Computed values

Formula, System, Functional, Remark, Quadrupole coupling C_Q of ⁷¹Ga [MHz], Field-gradient asymmetry η
low-density amorphous structure of InGaZnO4 at 5.53 grams per cubic centimetre, "Ga atom (neighbours O at 1.85, 1.89, 1.92 and 2.04 Å; H at 1.68 Å; nearest metal In at 2.98 Å; 1.68 Å from the defect) at an O vacancy holding one H (charge +1; as H on metal; the missing O was bonded to 3 In and 1 Ga; nearest metals Ga at 1.9 Å, In at 2.3 Å, In at 2.4 Å, In at 2.5 Å and In at 3.0 Å)", LAK on r²SCAN geometries, "such values missed their lab check; a learned potential made the glass; the sign means little, as η is near 1", -11.7, 0.95